We ran HSE06+SOC on electrons in the conduction band of AgTeSe₃ (space group C2/m, monoclinic) and found that its Seebeck coefficient (1e+18 cm⁻³ doping, 900 K) is -95 μV/K, its Seebeck coefficient (1e+19 cm⁻³ doping, 900 K) is -120 μV/K, its Seebeck coefficient (1e+20 cm⁻³ doping, 900 K) is -157 μV/K and its Seebeck coefficient (1e+21 cm⁻³ doping, 900 K) is -55 μV/K. When holes in Ba2TiOF6 (space group Cc) is calculated with HSE06+SOC, the Seebeck coefficient (1e+18 cm⁻³ doping, 900 K) is 792 μV/K, the Seebeck coefficient (1e+19 cm⁻³ doping, 900 K) is 594 μV/K, the Seebeck coefficient (1e+20 cm⁻³ doping, 900 K) is 395 μV/K and the Seebeck coefficient (1e+21 cm⁻³ doping, 900 K) is 197 μV/K.